[r²SCAN+rVV10] cadmium hydroxide fluoride (space group #19): E_form = -1.73 eV per atom
[r2SCAN meta-GGA] CaZr₂WO₈ (space group #121): magnetization M = 0.00 μB/atom
[r²SCAN+rVV10] WSiO5 (space group I4/m) (remark: with most of the surface rearranged): weighted surface energy of the Wulff shape = 0.78 J m-2, percentage area of the main crystallographic form in the equilibrium habit = 39 %, flatness of the crystal's equilibrium form = 1, elongation of the Wulff shape = 1.6, sphericity Ψ of the equilibrium particle shape = 0.89, E_f of a 5 nm nanoparticle = -2.463 eV per atom
[r2SCAN meta-GGA] YCoSi (space group P4/nmm) (remark: the magnetic order is undecided): magnetization M = 0.09 μB/atom